First-principles data

Sr3GeN3 (R-3), holes / r²SCAN + spin-orbit coupling (remark: The undoped crystal's own electrons and holes change the coefficient by 10 μV/K or more up to 10¹⁹ per cm³ at 600 K and up to 10²⁰ at 900 K, and the second set's often at heavier doping and lower temperature too. Those values, of which some even have their sign reversed, hang on the gap, and on giving electrons and holes the same relaxation time. r2SCAN usually makes a gap too narrow. HSE06 gives these bands a gap of 0.79 eV) / Seebeck coefficient S at room temperature and doping concentration 1e+18 cm⁻³: 597 μV/K / Seebeck coefficient S at room temperature and doping concentration 1e+19 cm⁻³: 400 μV/K / Seebeck coefficient S at room temperature and doping concentration 1e+20 cm⁻³: 210 μV/K / Seebeck coefficient S at room temperature and doping concentration 1e+21 cm⁻³: 64 μV/K
monoclinic NaAsS₂ (P2₁/c), electron carriers / HSE06 + spin-orbit coupling / Seebeck coefficient S at room temperature and doping concentration 1e+18 cm⁻³: -463 μV/K / Seebeck coefficient S at room temperature and doping concentration 1e+19 cm⁻³: -269 μV/K / Seebeck coefficient S at room temperature and doping concentration 1e+20 cm⁻³: -109 μV/K / Seebeck coefficient S at room temperature and doping concentration 1e+21 cm⁻³: -28 μV/K
Sr2Zn(OH)6 (P21/c), holes / HSE06 + spin-orbit coupling / Seebeck coefficient S at room temperature and doping concentration 1e+18 cm⁻³: 692 μV/K / Seebeck coefficient S at room temperature and doping concentration 1e+19 cm⁻³: 494 μV/K / Seebeck coefficient S at room temperature and doping concentration 1e+20 cm⁻³: 298 μV/K / Seebeck coefficient S at room temperature and doping concentration 1e+21 cm⁻³: 118 μV/K
triclinic Ca₂ZrTiGe₂O₁₀ (P1̄), free holes / r²SCAN + spin-orbit coupling / Seebeck coefficient S at room temperature and doping concentration 1e+18 cm⁻³: 677 μV/K / Seebeck coefficient S at room temperature and doping concentration 1e+19 cm⁻³: 479 μV/K / Seebeck coefficient S at room temperature and doping concentration 1e+20 cm⁻³: 283 μV/K / Seebeck coefficient S at room temperature and doping concentration 1e+21 cm⁻³: 111 μV/K